First-principles data

compound & case & method & remark & ¹¹⁵In isotropic hyperfine coupling constant [MHz] & smallest-magnitude principal value of the ¹¹⁵In hyperfine tensor [MHz] & ¹¹⁵In HFCC (intermediate-magnitude principal component) [MHz] & ¹¹⁵In hyperfine interaction along the principal axis of strongest coupling [MHz] \\
\hline
a-InGaZnO (In:Ga:Zn = 4:2:3) & In atom (neighbours O at 2.06, 2.13, 2.20, 2.26 and 2.33 Å; nearest metal Zn at 3.05 Å; 2.18 Å from the defect) with the most spin in its sphere at an O vacancy (charge +1; the missing O was bonded to 4 In; nearest metals In at 2.2 Å, In at 2.3 Å, In at 2.4 Å, In at 2.5 Å and In at 3.2 Å) & r²SCAN & not checked against measurements; a learned potential made the glass; it may ionize in a larger cell; this method's Ga and In couplings were 30 to 70% too small in two measured radicals; the isotropic part lacks core polarization; this form is never the stable one in HSE06 & 1246 & 1222 & 1223 & 1292 \\
amorphous In-Ga oxide (In:Ga = 1:1) & In atom (neighbours O at 2.12, 2.14, 2.22, 2.26, 2.29 and 2.40 Å; nearest metal In at 3.08 Å; 4.91 Å from the defect) at an O vacancy (charge +1; the missing O was bonded to 1 In and 2 Ga; nearest metals Ga at 1.7 Å, Ga at 1.8 Å, In at 2.5 Å, In at 3.5 Å and In at 3.8 Å) & HSE06 on r2SCAN geometries & not checked against measurements; a learned potential made the glass; this method's Ga and In couplings were 30 to 70% too small in two measured radicals; the isotropic part lacks core polarization; this form is never the stable one in HSE06 & 136 & 134 & 134 & 141 \\
amorphous InGaZnO4 of low density (4.75 g/cm³) & In atom (neighbours O at 2.07, 2.08, 2.12, 2.17 and 2.22 Å; nearest metal Ga at 2.84 Å; 5.06 Å from the defect) at an O vacancy (charge +1; the missing O was bonded to 1 In and 2 Ga; nearest metals In at 1.7 Å, Ga at 1.8 Å, Ga at 2.3 Å, Ga at 3.2 Å and Ga at 3.6 Å) & r²SCAN & not checked against measurements; a learned potential made the glass; this method's Ga and In couplings were 30 to 70% too small in two measured radicals; the isotropic part lacks core polarization; this form is never the stable one in HSE06 & 298 & 291 & 291 & 310 \\
a-InGaZnO (In:Ga:Zn = 1:3:6) & In atom (neighbours O at 2.04, 2.06, 2.07 and 2.10 Å; H at 2.30 Å; nearest metal Zn at 3.21 Å; 2.3 Å from the defect) at interstitial H (charge 0; as H on metal; nearest metals Zn at 1.7 Å, In at 2.3 Å, Zn at 2.5 Å, Ga at 2.6 Å and Ga at 3.2 Å) & r²SCAN & a learned potential made the glass; the structure isn't a minimum in HSE06; this method's Ga and In couplings were 30 to 70% too small in two measured radicals; the isotropic part lacks core polarization; this form is never the stable one in HSE06 & -180 & -175 & -179 & -185 \\
a-InGaZnO (In:Ga:Zn = 5:1:6) & In atom (neighbours O at 2.03, 2.04, 2.14, 2.26 and 2.33 Å; nearest metal Zn at 2.93 Å; 2.46 Å from the defect) at an O vacancy holding one H (charge 0; as H on metal; the missing O was bonded to 3 In and 1 Zn; nearest metals Zn at 1.9 Å, In at 2.5 Å, Zn at 2.6 Å, In at 2.6 Å and In at 2.8 Å) & HSE06 on r2SCAN geometries & not checked against measurements; a learned potential made the glass; the structure isn't a minimum in HSE06; it may ionize in a larger cell; this method's Ga and In couplings were 30 to 70% too small in two measured radicals; the isotropic part lacks core polarization; this form is never the stable one in HSE06 & 226 & 221 & 222 & 234 \\
amorphous In-Ga-Zn oxide (In:Ga:Zn = 1:3:2) & In atom (neighbours O at 2.05, 2.09, 2.10, 2.15 and 2.32 Å; nearest metal In at 3.20 Å; 4.94 Å from the defect) at an O vacancy (charge +1; the missing O was bonded to 2 Ga and 1 Zn; nearest metals Ga at 1.8 Å, Ga at 1.8 Å, Zn at 2.1 Å, Ga at 2.9 Å and Zn at 3.5 Å) & HSE06 on r2SCAN geometries & not checked against measurements; a learned potential made the glass; this method's Ga and In couplings were 30 to 70% too small in two measured radicals; the isotropic part lacks core polarization; this form is never the stable one in HSE06 & 24.1 & 22.9 & 23.0 & 26.5 \\
amorphous In-Ga mixed oxide with a molar In-to-Ga ratio of 2:1 & In atom (neighbours O at 2.09, 2.13, 2.14, 2.18, 2.25 and 2.50 Å; nearest metal Ga at 3.04 Å; 3.87 Å from the defect) at an O vacancy (charge +1; the missing O was bonded to 1 In and 2 Ga; nearest metals Ga at 1.8 Å, Ga at 2.1 Å, In at 2.3 Å, In at 3.1 Å and In at 3.5 Å) & LAK on r2SCAN geometries & not checked against measurements; a learned potential made the glass; it may ionize in a larger cell; the isotropic part lacks core polarization; this form is never the stable one in HSE06 & 33.3 & 33.0 & 33.3 & 33.5 \\
amorphous In-Ga-Zn oxide (In:Ga:Zn = 1:1:4) & In atom (neighbours O at 2.10, 2.11, 2.16, 2.24 and 2.25 Å; nearest metal Zn at 3.12 Å; 4.42 Å from the defect) at an O vacancy (charge +1; the missing O was bonded to 2 Ga and 2 Zn; nearest metals Ga at 1.8 Å, Ga at 1.9 Å, Zn at 2.5 Å, Zn at 2.7 Å and Zn at 3.3 Å) & r²SCAN & not checked against measurements; a learned potential made the glass; it may ionize in a larger cell; this method's Ga and In couplings were 30 to 70% too small in two measured radicals; the isotropic part lacks core polarization; this form is never the stable one in HSE06 & 334 & 328 & 328 & 346 \\
a-InGaZnO (In:Ga:Zn = 3:1:2) & In atom (neighbours O at 2.12, 2.14, 2.17, 2.19, 2.25 and 2.36 Å; nearest metal Zn at 3.02 Å; 3.52 Å from the defect) at interstitial H (charge 0; as H on metal; nearest metals Zn at 1.7 Å, Zn at 1.9 Å, In at 2.7 Å, Ga at 3.1 Å and In at 3.3 Å) & HSE06 on r2SCAN geometries & a learned potential made the glass; the structure isn't a minimum in HSE06; this method's Ga and In couplings were 30 to 70% too small in two measured radicals; the isotropic part lacks core polarization; this form is never the stable one in HSE06 & -26.2 & -25.7 & -26.1 & -26.7 \\
a-InGaZnO (In:Ga:Zn = 10:1:1) & In atom (neighbours O at 2.10, 2.11, 2.13, 2.15 and 2.22 Å; nearest metal In at 3.18 Å; 2.35 Å from the defect) at an O vacancy (charge +1; the missing O was bonded to 4 In; nearest metals In at 2.2 Å, In at 2.2 Å, In at 2.3 Å, In at 2.3 Å and In at 3.4 Å) & r²SCAN & not checked against measurements; a learned potential made the glass; it may ionize in a larger cell; this method's Ga and In couplings were 30 to 70% too small in two measured radicals; the isotropic part lacks core polarization; this form is never the stable one in HSE06 & 256 & 247 & 247 & 274 \\
amorphous In-Ga mixed oxide with a molar In-to-Ga ratio of 3:1 & In atom (neighbours O at 2.09, 2.17, 2.18, 2.22, 2.23 and 2.30 Å; nearest metal In at 3.22 Å; 7.03 Å from the defect) at an O vacancy holding one H (charge 0; as H on metal; the missing O was bonded to 2 In and 2 Ga; nearest metals Ga at 2.0 Å, In at 2.3 Å, Ga at 2.4 Å, In at 2.4 Å and Ga at 3.4 Å) & r²SCAN & not checked against measurements; a learned potential made the glass; it may ionize in a larger cell; this method's Ga and In couplings were 30 to 70% too small in two measured radicals; the isotropic part lacks core polarization; this form is never the stable one in HSE06 & 65.2 & 64.7 & 64.9 & 66.0 \\
a-InGaZnO (In:Ga:Zn = 2:1:2) & In atom (neighbours O at 2.09, 2.15, 2.24, 2.26, 2.37 and 2.38 Å; nearest metal Ga at 3.11 Å; 5.3 Å from the defect) at an O vacancy (charge +1; the missing O was bonded to 1 In and 2 Ga; nearest metals Ga at 1.7 Å, Ga at 1.9 Å, In at 2.6 Å, Ga at 3.1 Å and Zn at 3.4 Å) & HSE06 on r2SCAN geometries & not checked against measurements; a learned potential made the glass; this method's Ga and In couplings were 30 to 70% too small in two measured radicals; the isotropic part lacks core polarization; this form is never the stable one in HSE06 & 42.1 & 40.3 & 40.6 & 45.4 \\